{"compound": "an isolated pair of neutral Sc and Zr atoms", "system": "lowest electronic state found, relative to the separate atoms", "method": "scalar-relativistic LDA", "remark": "not checked against measurements", "interaction potential at an internuclear distance of 1.2 Å [eV]": 47.14, "interaction potential at an internuclear distance of 1.3 Å [eV]": 28.94, "interaction potential at an internuclear distance of 1.4 Å [eV]": 17.01, "interaction potential at an internuclear distance of 1.5 Å [eV]": 8.993, "interaction potential at an internuclear distance of 1.6 Å [eV]": 3.803, "interaction potential at an internuclear distance of 1.8 Å [eV]": -1.300}
{"compound": "sulfur-containing Σ = 3 (111)[11̄0] symmetrical tilt (coherent twin) boundary in face-centred cubic Ir", "system": "Ir-site substitution, solute areal density 1.3 nm⁻²", "method": "PBEsol + SOC + Landauer transport", "remark": "the same calculation in r2SCAN missed its lab check on pure metals' clean boundaries; may not be converged", "added area-specific resistance vs. the undoped boundary [fΩ m²]": 0.116, "RA [fΩ m²]": 0.253, "mean probability of electron backscattering at the interface [%]": 31.5, "specific Landauer conductance (per unit area) [×10¹⁵ S/m²]": 1.243}
{"compound": "single iridium atom on the (0001) face of cobalt", "method": "r²SCAN+rVV10", "remark": "this method missed its lab check on metal adatoms", "Ead, free-atom reference (negative for exothermic adsorption) [eV]": -5.848}
{"compound": "nitrogen substituting for oxygen in amorphous indium gallium zinc oxide (In:Ga:Zn = 2:3:1)", "system": "site mean", "method": "r²SCAN", "remark": "a learned potential made the glass; not checked against measurements, and a related check on crystals missed; the RPA puts such levels lower in energy", "charge-state transition level (+1/-1) under the CBM [eV]": 0.84}
{"compound": "N_O in a-InGaZnO₄ (cooling rate 270 K/ps)", "system": "O site with Zn–O = 1.93 Å and In–O = 2.06, 2.13 Å before defect formation", "method": "HSE06", "remark": "a learned potential made the glass; not checked against measurements, and a related check on crystals missed; one site in one model", "reaction energy ΔE for V_O (charge 0) + ½N₂ → filled site (charge -1) with EF at the conduction band minimum (negative if favourable) [eV]": 1.52, "reaction energy ΔE for V_O (charge +2) + ½N₂ → filled site (charge -1) with EF at the conduction band minimum (negative if favourable) [eV]": 1.72}
{"compound": "a-WO₃ with 4.1 OH/nm² (W native oxide model)", "system": "reaction O-H* + HfCp2Cl2 → O-Hf(C5H5)2Cl* + HCl (HfCp2Cl2 = dichlorobis(cyclopentadienyl)hafnium), 1.46 nm² surface unit cell, gas-phase pressure of 10 Pa", "method": "transition-state theory on HSE06-D3(BJ)//r²SCAN+rVV10", "remark": "not checked against measurements; a structure isn't fully relaxed; one patch of a glass that a learned potential made", "activation energy from the local Arrhenius slope for gaseous product desorption at 250 °C [eV]": 0.51, "log10(k_des/s⁻¹) of the gaseous product at 250 °C": 10.4}
{"compound": "6-atom Ta nanocluster on ML h-BN", "system": "lowest-lying isomer found, unreacted with the support", "method": "rev-vdW-DF2", "remark": "the same calculation in r2SCAN+rVV10 missed its lab check", "cluster binding energy per atom vs. separated adatoms on the surface (positive = bound) [eV]": 4.61, "energy to remove one atom from the cluster as an isolated adatom [eV]": 5.70, "formation energy per metal atom (reference: bulk metal) [eV]": 2.96, "energy released per atom on forming the adsorbed cluster from free gas-phase atoms (positive if exothermic) [eV]": 5.30, "energy cost of dividing into two surface-bound clusters with 4 and 2 atoms [eV]": 6.66, "energy cost of dividing into two surface-bound clusters with 3 and 3 atoms [eV]": 4.43}
{"compound": "InP (indium monophosphide)", "space_group": "F4̄3m", "system": "extrinsic-type stacking fault on the (111) plane", "method": "r²SCAN", "excess volume per unit fault area, ΔV/A [angstrom]": 0.016, "electron potential-energy step across the fault, towards the cation face [eV]": 0.030}
{"compound": "α-cristobalite SiO2(101) with 4.9 single silanols per nm²", "system": "etch step (*O)TiF3 + HF(g) + H2O(g) → *OH + H2O(g) + TiF4(g) (HF breaking the last Ti-O back bond, with H2O as the proton's relay; once the site has reacted with 2 HF; Ti in place of the reacting Si atom; the site also has a dative bond to *OH), 1.63 nm² cell", "method": "HSE06-D3(BJ)//r²SCAN+rVV10", "remark": "not checked against measurements", "E_coads (both molecules before reaction, negative when bound) [eV]": -1.18, "E_rxn (non-interacting products minus non-interacting reactants) [eV]": 0.36, "ΔE on going from isolated reactants to isolated products at the preferred site among those tested [eV]": 0.28, "adsorbed product complex energy with respect to the isolated reactants [eV]": -1.43, "total desorption energy of the two gaseous products [eV]": 1.79}
{"compound": "zinc-blende AlP", "space_group": "F-43m", "system": "interstitial Co, with the pure elements as reservoirs", "method": "HSE06", "remark": "a lower state may be missing; a hybrid suits this metal reservoir poorly; not checked against measurements", "formation energy with the Fermi level at midgap [eV]": 0.62, "favoured charge state with the Fermi energy at the middle of the band gap [e]": 1, "formation energy at the VBM for charge state +2 [eV]": -0.57, "formation energy at the VBM for charge state +1 [eV]": -0.53, "formation energy at the VBM for charge state 0 [eV]": 1.62}
{"compound": "gas-phase reaction HfCl4 + Si(OCH3)(OSiH3)3 → Hf(CH3O)Cl3 + SiCl(OSiH3)3", "system": "second reactant: a molecular model of a methoxy group; surface modeled: silica", "method": "PW6B95-D3(BJ)//ωB97X-D3(BJ)", "remark": "not checked against measurements; the saddle lies below the separated products; another of the model's groups binds in the highest saddle, which may lie too low", "298 K activation enthalpy for the singlet channel measured from the separated-reactant asymptote [kJ mol⁻¹]": -12.1}
{"compound": "decomposition of surface-bound CH₃NC(CH₂)N to surface-bound CH₂CN and CH₃N on aluminum-terminated RuAl(100)", "method": "RPBE//rev-vdW-DF2", "Ea from the adsorbed reactant [eV]": 1.18}
{"compound": "amorphous In-Ga-Zn oxide (In:Ga:Zn = 3:1:1)", "system": "O atom (neighbours Ga at 1.86 Å (which has 4 O), In at 2.12 Å (5 O), In at 2.37 Å (6 O); 2.2 Å from the defect) at an O vacancy (charge +2; the missing O was bonded to 2 In and 1 Ga; nearest metals Ga at 1.9 Å, In at 2.2 Å, In at 2.2 Å, In at 3.4 Å and In at 3.8 Å)", "method": "HSE06 on r²SCAN geometries", "remark": "such values missed their lab check; a learned potential made the glass; includes a lasting rearrangement of the glass", "C_Q (e²qQ/h) of ¹⁷O [MHz]": 5.11, "quadrupole asymmetry parameter η": 0.55}
{"compound": "interfacial Ta in the Cu(111)/Si₃N₄(0001) coincidence interface (beta polymorph of Si₃N₄)", "system": "substituting at the most open Cu lattice site, areal density one solute per 0.50 nm², 9:1 cell matching, rotation angle 0°, Si₃N₄ in-plane strains of -0.3% and -0.3%", "method": "r²SCAN", "remark": "not checked against measurements; an idealized interface, with no sites tried inside the Si3N4; the solute relaxes over 1 Å off that site", "solute segregation energy, referenced to a substitutional site in bulk Cu (negative values favour segregation) [eV]": 0.02}
{"compound": "PbTiO₃ perovskite", "system": "(001) film, biaxial ε∥ = +3%, SG Amm2, pc axes a ≤ b", "method": "LDA", "remark": "the same calculation in r2SCAN+rVV10 missed its lab check; functionals give different space groups; the cell is polar, so this may be a frozen ferroelectric's response; r2SCAN+rVV10 missed a lab check of how strain shifts anatase's soft mode", "ω_soft (E ∥ a) [1/cm]": 49, "soft phonon frequency for polarization along b [1/cm]": 49, "polar soft-mode frequency ωSM along c [1/cm]": 72, "soft-mode dielectric strength normalised to the sum over all polar phonons (E ∥ a)": 0.88, "soft-mode fraction of the ionic dielectric tensor component ε_ion,bb": 0.88, "soft-mode fraction of the ionic dielectric constant along c": 0.74}
{"compound": "Ga₂O₃ in the amorphous state", "system": "Ga atom (bonded to 4 O; to 5 O without the defect; 3.85 Å from the defect) at an O vacancy (charge 0; the missing O was bonded to 3 Ga; nearest metals Ga at 1.5 Å, Ga at 1.6 Å, Ga at 2.5 Å, Ga at 3.3 Å and Ga at 3.3 Å)", "method": "HSE06 on r²SCAN geometries", "remark": "such values missed their lab check; a learned potential made the glass", "⁷¹Ga quadrupole coupling C_Q (eQV_zz/h) [MHz]": 23.3}